crystal  symmetry  functional  result
Sn₇Mg₁₂Ba₂  No. 147  r²SCAN  ∂Eg/∂p -10.8 meV/GPa; calculated ∂Eg/∂(ln V) 0.46 eV; calculated slope of the minimum direct gap vs. ln(V/V0) 0.35 eV; bulk modulus 43.1 GPa
Ca2WO5  C2  r²SCAN  ∂Eg/∂p -26.2 meV/GPa; calculated ∂Eg/∂(ln V) 2.15 eV; calculated slope of the minimum direct gap vs. ln(V/V0) 1.47 eV; bulk modulus 82.2 GPa
alpha-gadolinium sesquisulfide  -  r²SCAN  ∂Eg/∂p -28.8 meV/GPa; calculated ∂Eg/∂(ln V) 2.34 eV; calculated slope of the minimum direct gap vs. ln(V/V0) 2.62 eV; d(log moment)/d(log volume) 0.01; bulk modulus 81.5 GPa
monoclinic bismuth scandate  -  r²SCAN  ∂Eg/∂p -27.6 meV/GPa; calculated ∂Eg/∂(ln V) 2.61 eV; calculated slope of the minimum direct gap vs. ln(V/V0) 3.23 eV; bulk modulus 94.6 GPa
CrGeWO6  P42nm  r2SCAN+U  ∂Eg/∂p 2.6 meV/GPa; calculated ∂Eg/∂(ln V) -0.67 eV; d(log moment)/d(log volume) 0.26; bulk modulus 253 GPa
BeHg₄Se₅  No. 82  r2SCAN+rVV10  ∂Eg/∂p 35.8 meV/GPa; calculated ∂Eg/∂(ln V) -2.07 eV; calculated slope of the minimum direct gap vs. ln(V/V0) -2.07 eV; bulk modulus 57.7 GPa
BaSn4Te5  Immm  r2SCAN+rVV10  ∂Eg/∂p -69.6 meV/GPa; calculated ∂Eg/∂(ln V) 2.92 eV; calculated slope of the minimum direct gap vs. ln(V/V0) 2.99 eV; bulk modulus 41.9 GPa
NH4Ge3O4(BO4)  P-1  r²SCAN  ∂Eg/∂p 51.9 meV/GPa; calculated ∂Eg/∂(ln V) -2.42 eV; calculated slope of the minimum direct gap vs. ln(V/V0) -2.23 eV; bulk modulus 46.7 GPa
C₃₂H₂₄N₂O₈Rh₂  No. 12  r2SCAN+rVV10  ∂Eg/∂p 112 meV/GPa; calculated ∂Eg/∂(ln V) -0.70 eV; calculated slope of the minimum direct gap vs. ln(V/V0) -0.71 eV; bulk modulus 6.2 GPa
PtPdF₆  No. 14  r²SCAN  ∂Eg/∂p -1.5 meV/GPa; calculated ∂Eg/∂(ln V) 0.06 eV; calculated slope of the minimum direct gap vs. ln(V/V0) -2.44 eV; d(log moment)/d(log volume) 0.00; bulk modulus 38.4 GPa
BaPdF4  I4/mcm  r²SCAN  ∂Eg/∂p 7.4 meV/GPa; calculated ∂Eg/∂(ln V) -0.46 eV; calculated slope of the minimum direct gap vs. ln(V/V0) -0.46 eV; bulk modulus 61.6 GPa
GaPtCuO₄  No. 74  r²SCAN  ∂Eg/∂p 5.7 meV/GPa; calculated ∂Eg/∂(ln V) -0.99 eV; calculated slope of the minimum direct gap vs. ln(V/V0) -1.59 eV; bulk modulus 173 GPa
copper niobate  No. 12  r²SCAN  ∂Eg/∂p -9.0 meV/GPa; calculated ∂Eg/∂(ln V) 1.04 eV; calculated slope of the minimum direct gap vs. ln(V/V0) 0.29 eV; d(log moment)/d(log volume) 0.10; bulk modulus 115 GPa
RbK2Tl3Cl6  C2/m  r2SCAN+rVV10  ∂Eg/∂p -33.0 meV/GPa; calculated ∂Eg/∂(ln V) 0.73 eV; calculated slope of the minimum direct gap vs. ln(V/V0) 0.73 eV; bulk modulus 22.1 GPa
SrZn2P2  P-3m1  r²SCAN  ∂Eg/∂p -14.2 meV/GPa; calculated ∂Eg/∂(ln V) 1.00 eV; calculated slope of the minimum direct gap vs. ln(V/V0) -2.58 eV; bulk modulus 70.2 GPa
K2Pb2O3  I213  r²SCAN  ∂Eg/∂p -74.3 meV/GPa; calculated ∂Eg/∂(ln V) 1.82 eV; calculated slope of the minimum direct gap vs. ln(V/V0) 2.02 eV; bulk modulus 24.5 GPa
C₁₀H₁₀Br₂Cu₂N₂  No. 2  r2SCAN+rVV10  ∂Eg/∂p 7.9 meV/GPa; calculated ∂Eg/∂(ln V) -0.13 eV; calculated slope of the minimum direct gap vs. ln(V/V0) -0.21 eV; bulk modulus 16.3 GPa
C₁₈H₂₀Au₂N₈  No. 2  r2SCAN+rVV10  ∂Eg/∂p -166 meV/GPa; calculated ∂Eg/∂(ln V) 2.37 eV; calculated slope of the minimum direct gap vs. ln(V/V0) 2.37 eV; bulk modulus 14.2 GPa
Mg5Te4S  P3m1  r2SCAN+rVV10  ∂Eg/∂p -9.9 meV/GPa; calculated ∂Eg/∂(ln V) 0.41 eV; calculated slope of the minimum direct gap vs. ln(V/V0) 0.41 eV; bulk modulus 40.9 GPa
GeSbP  No. 6  r2SCAN+rVV10  ∂Eg/∂p -46.5 meV/GPa; calculated ∂Eg/∂(ln V) 1.63 eV; calculated slope of the minimum direct gap vs. ln(V/V0) 0.21 eV; bulk modulus 35.1 GPa
Tl3AsS4  Pnma  r2SCAN+rVV10  ∂Eg/∂p -187 meV/GPa; calculated ∂Eg/∂(ln V) 4.26 eV; calculated slope of the minimum direct gap vs. ln(V/V0) 4.10 eV; bulk modulus 22.8 GPa
La₁₀Se₁₉  No. 86  r2SCAN+rVV10  ∂Eg/∂p -36.4 meV/GPa; calculated ∂Eg/∂(ln V) 2.53 eV; calculated slope of the minimum direct gap vs. ln(V/V0) 1.99 eV; bulk modulus 69.6 GPa
MgNiPdO4  Imma  r2SCAN+U  ∂Eg/∂p -7.8 meV/GPa; calculated ∂Eg/∂(ln V) 1.29 eV; calculated slope of the minimum direct gap vs. ln(V/V0) 0.60 eV; d(log moment)/d(log volume) -0.03; bulk modulus 165 GPa
TiBaGe₂O₇  No. 5  r²SCAN  ∂Eg/∂p 33.8 meV/GPa; calculated ∂Eg/∂(ln V) -3.33 eV; bulk modulus 98.5 GPa
RhAgS₂  No. 11  r²SCAN  ∂Eg/∂p 4.6 meV/GPa; calculated ∂Eg/∂(ln V) -0.43 eV; calculated slope of the minimum direct gap vs. ln(V/V0) 0.12 eV; bulk modulus 94.3 GPa
AgThPO  No. 129  r²SCAN  ∂Eg/∂p -32.4 meV/GPa; calculated ∂Eg/∂(ln V) 4.00 eV; calculated slope of the minimum direct gap vs. ln(V/V0) 2.91 eV; bulk modulus 123 GPa
Al₃BC  No. 194  r²SCAN  ∂Eg/∂p 2.5 meV/GPa; calculated ∂Eg/∂(ln V) -0.38 eV; bulk modulus 153 GPa
MnTlAs₃S₆  No. 159  r²SCAN  ∂Eg/∂p -142 meV/GPa; calculated ∂Eg/∂(ln V) 2.08 eV; calculated slope of the minimum direct gap vs. ln(V/V0) 2.03 eV; d(log moment)/d(log volume) 0.04; bulk modulus 14.6 GPa
NaZn(CO₃)(OH)  No. 7  r²SCAN  ∂Eg/∂p 68.8 meV/GPa; calculated ∂Eg/∂(ln V) -3.98 eV; calculated slope of the minimum direct gap vs. ln(V/V0) -3.98 eV; bulk modulus 57.8 GPa
Al₂BaTe₄  No. 125  r2SCAN+rVV10  ∂Eg/∂p -75.2 meV/GPa; calculated ∂Eg/∂(ln V) 1.94 eV; calculated slope of the minimum direct gap vs. ln(V/V0) 1.94 eV; bulk modulus 25.8 GPa
Sn2Se3S  Pm  r2SCAN+rVV10  ∂Eg/∂p -31.8 meV/GPa; calculated ∂Eg/∂(ln V) 0.78 eV; calculated slope of the minimum direct gap vs. ln(V/V0) 0.76 eV; bulk modulus 24.6 GPa
Bi₂Ba₃  No. 164  r2SCAN+rVV10  ∂Eg/∂p -96.7 meV/GPa; calculated ∂Eg/∂(ln V) 2.53 eV; bulk modulus 26.2 GPa